1. RbAg2H2F [I4/mmm]: SevenNet-l3i5 (machine-learned potential) formation enthalpy -0.4 eV atom⁻¹
2. MnFe$_7$N$_2$ [I4/mmm, tetragonal]: MS-B86bl magnetization M 2.2 μB/atom
3. BaLaGa$_2$Ge$_2$ [P-3m1, trigonal]: r²SCAN mass density 6.050 g cm⁻³, average nearest-neighbor distance 2.775 Å, lattice parameter a 4.255 Å, unit-cell edge length c 9.819 Å, ⟨d$_{NN}$⟩ (Ga site, 3-fold coordination) 2.524 Å
4. ScZrSi$_2$P$_2$ [P4mm, tetragonal]: r²SCAN frequency of the lowest Γ-point optical mode (negative values denote imaginary frequencies) 87.87 1/cm
5. Fr$_2$AsOCl$_4$F [I4mm, tetragonal]: r2SCAN+D3(BJ) (remark: doubtful: it includes the strain energy of another functional's geometry) formation enthalpy -1.7 eV atom⁻¹
6. L12 Co$_3$Pt: MS-B86bl V/N 12 A^3/atom
7. Co$_2$TaSi$_2$ [I4/mmm, tetragonal]: HSE12s V/N 12 A^3/atom
8. AgAlCOCl$_4$ [P-1, triclinic]: r2SCAN+D3(BJ) ω$_{max}$(Γ) of the simulation cell 2197 1/cm
9. CdMg$_3$S$_3$Se [R3m, rhombohedral]: r²SCAN frequency of the lowest Γ-point optical mode (negative values denote imaginary frequencies) 40.01 1/cm, average electronic part of the relative permittivity 4.261, orientationally averaged refractive index in the long-wavelength limit 2.064, birefringence n$_∥$ − n$_⊥$ relative to the optic axis -0.011
10. KCaSb [P4/nmm, tetragonal]: PET-MAD-S 1.6 (machine-learned potential) elastic stiffness coefficient c$_{44}$ 7.69 GPa, ν$_H$ 0.264, polycrystalline longitudinal sound velocity 3.456 km s⁻¹, aggregate shear-wave velocity V$_S$ 1.958 km s⁻¹, elastic Debye temperature θ$_D$ 191.4 K
11. NaRhSe$_2$ [R-3m, rhombohedral]: PBEsol calculated E$_{gap}$ 0.5 eV
12. ordered Sn$_{0.5}$Ge$_{0.5}$O$_2$ [P2$_1$2$_1$2, orthorhombic]: PBEsol frequency of the lowest Γ-point optical mode (negative values denote imaginary frequencies) 151.0 1/cm, isotropic average of the lattice thermal conductivity tensor at room temperature 14.31 W m-1 K-1, isotopically pure lattice thermal conductivity κ$_{pure}$ at room temperature, averaged over x, y and z 14.61 W m-1 K-1